Simulation summary

BiO(HCO2) [P21/m], element: O; r2SCAN, initial state alone; mean O 1s core-electron binding energy (CEBE) neglecting final-state effects: 527.44 eV; range of initial-state O 1s binding energies across sites: 0.48 eV